First-principles data

Crystal  System  Functional  Remark  ⁷¹Ga NMR quadrupolar coupling parameter C_Q [MHz]
amorphous In-Ga oxide (In:Ga = 1:5)  Ga atom (bonded to 4 O; 3.05 Å from the defect) at interstitial H (charge -1; as a hydroxyl; nearest metals Ga at 2.4 Å, Ga at 2.5 Å, In at 2.6 Å, Ga at 3.0 Å and Ga at 3.1 Å)  HSE06 on r2SCAN geometries  such values missed their lab check; a learned potential made the glass; metals trap two of the electrons, and in HSE06 such forms are almost never as stable as charge +1  -18.2